compound; symmetry; system; method; remark; result
one Ir interstitial in phosphorus-doped silica glass with one P per eight Si; -; q = +2, E_F = E_g/2 above the VBM, average of the lowest-energy sites of all cells; r2SCAN+rVV10 on r2SCAN geometries; "not checked against measurements; the glass is a bond-switching model"; "solution energy (against bulk Ir) 6.79 eV; solution energy (against a free Ir atom) -0.79 eV"
cubic gold (Au); #225; rhodium at a substitutional site (RhAu); DFT-r2SCAN; not checked against measurements; solution energy (against bulk Rh) 0.36 eV
ZrSi2; Cmcm; V on Zr's site; DFT-r2SCAN; not checked against measurements; solution energy (against bulk V and bulk Zr) 2.01 eV
x = 1.75 composition of a-SiOₓ modeled by Si40O70; -; one HF molecule, min.-energy site, 1 cell, d(center–nearest atom) = 2.54 Å in pristine glass, min. contact d(H···O) = 1.63 Å; PBE0-D3(BJ) on r2SCAN+rVV10 geometries; "not checked against measurements; the glass is a bond-switching model"; solution energy (from the free gas, negative if bound) -0.40 eV
tetragonal Ti2CN; #141; nickel-on-nitrogen substitution (NiN), chemically ordered alloy; PBEsol on r2SCAN geometries; not checked against measurements; solution energy (against bulk Ni and N2) 5.43 eV
tetragonal niobium trialuminide (NbAl3); #139; tantalum-on-aluminum substitution (TaAl), most favorable crystallographically distinct site; PBEsol on r2SCAN geometries; not checked against measurements; solution energy (against bulk Ta and bulk Al) 1.38 eV
LaAlO3 glass; -; one Ar atom, min.-energy site, 1 cell, d(center–nearest atom) = 1.93 Å in pristine glass, min. contact d(Ar···O) = 2.83 Å; PBE0-D3(BJ) on r2SCAN+rVV10 geometries; "not checked against measurements; a learned potential made the glass; bonds of the glass change"; solution energy (from the free gas, negative if bound) 0.82 eV
cubic hafnium carbide (HfC); #225; manganese-on-hafnium substitution (MnHf); optB86b-vdW on r2SCAN geometries; not checked against measurements; solution energy (against bulk Mn and bulk Hf) 3.75 eV